{"compound": "the aqueous cleavage of the Ge-H bond of GeH(SiH3)2-H (a cluster model of SiGe) by HF", "system": "3 further explicit waters, etchant at 1 mol/L, direct path with no adduct", "method": "ωB97M-V/SMD//B3LYP-D4", "remark": "this method missed its lab check", "free energy of the pre-reaction complex with respect to the isolated reactants at 25 °C [kJ mol⁻¹]": 30.4, "Gibbs free energy of activation for Ge–F bond formation, Ge–H bond cleavage and 4 H transfers at 25 °C relative to the separated reactants [kJ mol⁻¹]": 147.0, "ΔG of the product complex vs. separated reactants (25 °C) [kJ mol⁻¹]": 17.0}